Crystal, Symmetry, Theory, Result
monoclinic NiCa2AsO6, P2_1/m, r2SCAN+U, highest spin moment in any atom-centred sphere 1.22 μ_B; energy of the lowest competing magnetic order relative to the lowest altermagnetic order -62 meV per magnetic atom
rhombohedral InBi2Se4, R-3m, r2SCAN+rVV10, imaginary part of the dielectric constant due to interband transitions at 0.5 eV 1.3; imaginary part of the dielectric constant due to interband transitions at 0.75 eV 12; imaginary part of the dielectric constant due to interband transitions at 1 eV 10; imaginary part of the dielectric constant due to interband transitions at 1.25 eV 12; imaginary part of the dielectric constant due to interband transitions at 1.5 eV 18; imaginary part of the dielectric constant due to interband transitions at 2 eV 14
cubic RhRuPuLi, F-43m, r2SCAN, average QTAIM atomic volume of Li 3.1 Å3; average QTAIM atomic volume of Pu 18.6 Å3; average QTAIM atomic volume of Ru 20.6 Å3; average QTAIM atomic volume of Rh 20.5 Å3
orthorhombic GaCu2NiY, Imm2, r2SCAN, V/N 15.8 Å3/atom
trigonal AuNi2Se3, P-3m1, r2SCAN, second-order elastic constant C11 138 GPa; second-order elastic constant C12 50.7 GPa; second-order elastic constant C13 57.9 GPa; second-order elastic constant C33 99.5 GPa; second-order elastic constant C44 14.2 GPa; second-order elastic constant C14 7.5 GPa
monoclinic Pu2Rb3Br8, C2/m, r2SCAN+U, mean Bader charge on rubidium atoms 0.85 e; mean Bader charge on plutonium atoms 1.76 e; mean Bader charge on bromine atoms -0.76 e
rhombohedral HgMoS2O8, R-3, r2SCAN+U, ΔE to next VB (same spin) 0.25 eV
tetragonal Pu4Cl5F4, I4/m, r2SCAN+U, intraband plasma frequency 0.55 eV; √⟨v_F²⟩ 0.48 ×10⁵ m/s; figure of merit ρ0λ 86.3 ×10⁻¹⁶ Ω m²; minimum plasma frequency 0.39 eV; largest principal plasma frequency 0.78 eV; product of bulk resistivity and mean free path (ρ0λ) along the optimal axis 42.5 ×10⁻¹⁶ Ω m²